Computed values

[DFT (PBEsol)] Ti₂FeCo in #123: formation energy per atom = -0.45 eV per atom